| Crystal | Symmetry | Case | experimental value | Functional | CBM depth below vacuum [eV] |
|---|---|---|---|---|---|
| Rb2TiSi3O9 | P63/m | (10-12) surface, ending in O (out of SiO) over O (out of RbO), O, Rb (out of RbO), O, Si, Si (out of SiO) and Rb, from the bulk band edges | - | hybrid DFT (HSE06) | 2.0 |
| monoclinic BaAs2O6 | No. 15 | (110) facet, O termination above Ba, from the bulk band edges | - | DFT (r2SCAN) | 2.7 |
| tetragonal SrMnF4 | No. 88 | (001) facet, 2 F termination above SrMn, from the bulk band edges | - | hybrid DFT (HSE06) | 2.0 |
| monoclinic Cd3O2S | No. 9 | (101) facet, Cd termination above CdO2S, from the bulk band edges | - | hybrid DFT (HSE06) | 5.4 |
| orthorhombic Ti3Sn7O20 | No. 65 | (110) facet, 5 O termination above TiSn4, from the bulk band edges | - | hybrid DFT (HSE06) | 5.3 |
| alpha-LaSc3(BO3)4 | - | (001) facet, O termination above O and B, from the bulk band edges | - | DFT (r2SCAN) | 2.1 |
| tetragonal AgCuIn2Se4 | No. 82 | (101) facet, Ag termination above Se, from the bulk band edges | - | r2SCAN+rVV10 | 5.1 |
| triclinic Ba2YMoO6 | No. 2 | (001) facet, O termination above 2 Ba, from the bulk band edges | - | hybrid DFT (HSE06) | 1.2 |
| rhombohedral LaAlH6 | No. 166 | (01-12) facet, H termination above 2 H, from the bulk band edges | - | DFT (r2SCAN) | 2.8 |
| orthorhombic Bi2TeO6 | No. 64 | (131) facet, 2 O termination above 3 O, from the bulk band edges | - | DFT (r2SCAN) | 4.9 |
| zinc-blende GaSb | F-43m | (100) surface, ending in half a plane of Ga over Sb, from the bulk band edges | GaSb (F-43m): electron affinity 4.06 eV (approximate value) | hybrid DFT (HSE06) | 3.7 |
| orthorhombic CaScO(BO3) | No. 62 | (010) facet, half a layer of CaScO(BO3) termination above CaScO(BO3), from the bulk band edges | - | DFT (r2SCAN) | 0.6 |
| orthorhombic SrAlB3O7 | No. 67 | (221) facet, half a layer of O termination above half a layer of O and BO, from the bulk band edges | - | DFT (r2SCAN) | 1.5 |
| monoclinic InPSe2S2 | No. 5 | (100) facet, S termination above Se, from the bulk band edges | - | r2SCAN+rVV10 | 4.2 |
| orthorhombic BaRh2Ge4S6 | No. 61 | (100) facet, S termination above Ge, from the bulk band edges | - | DFT (r2SCAN) | 3.8 |
| NbOI2 | C2 | (401) surface, ending in I over I, NbO, I and NbO, from the bulk band edges | - | hybrid DFT (HSE06) | 4.5 |
| monoclinic Cu3Ti2Ta2O12 | No. 12 | (001) facet, 2 O termination above Cu2Ti2O2, from the bulk band edges | - | hybrid DFT (HSE06) | 4.3 |
| tetragonal CuGaAl4Se8 | No. 111 | (103) facet, 2 Se termination above 2 Al, from the bulk band edges | - | hybrid DFT (HSE06) | 4.2 |
| triclinic C10H8CdClN3O2 | No. 2 | (100) facet, half a layer of H termination above H, from the bulk band edges | - | r2SCAN+rVV10 | 2.5 |
| rhombohedral BaSiF6 | No. 166 | (01-12) facet, half a layer of F termination above 2 F and BaSi, from the bulk band edges | - | hybrid DFT (HSE06) | 0.1 |
| α-Cu(IO3)2 | - | (001) facet, I termination above O and O, from the bulk band edges | - | hybrid DFT (HSE06) | 3.4 |
| beta-ZnP2 | No. 14 | (001) facet, ZnP termination above ZnP and P, from the bulk band edges | - | DFT (r2SCAN) | 3.9 |
| Ca2AlMoO6 | P21/c | (10-1) surface, ending in 2 O over O, from the bulk band edges | - | r2SCAN+U | 3.9 |
| phase III TlNO3 | - | (011) facet, O termination above N and O, from the bulk band edges | - | hybrid DFT (HSE06) | 3.0 |
| orthorhombic Mg2OSe | No. 59 | (001) facet, MgSe termination above O, from the bulk band edges | - | hybrid DFT (HSE06) | 2.3 |
| Rb2HfF6 | P-3m1 | (01-11) surface, ending in 2 F over F, from the bulk band edges | - | DFT (r2SCAN) | 1.2 |
| Ca2Nb2O7 | P21 | (100) surface, ending in O over Nb, O and NbO, from the bulk band edges | - | DFT (r2SCAN) | 3.1 |
| tetragonal Ag2GaBS4 | No. 82 | (101) facet, Ag termination above S, from the bulk band edges | - | hybrid DFT (HSE06) | 3.1 |
| Cs2HfF6 | P-3m1 | (0001) surface, ending in Cs over 3 F, from the bulk band edges | - | hybrid DFT (HSE06) | -0.2 |
| monoclinic Sr3Ta2O8 | No. 15 | (001) facet, half a layer of Sr termination above O, from the bulk band edges | - | hybrid DFT (HSE06) | 0.7 |
| trigonal BiScMoO6 | No. 163 | (11-24) facet, O termination above O and BiScMoO2, from the bulk band edges | - | DFT (r2SCAN) | 5.1 |
| alpha-Cr2O3 | - | (01-12) facet, O termination above Cr, from the bulk band edges | Cr2O3 (R-3c): electron affinity 3.93 eV | r2SCAN+U | 2.8 |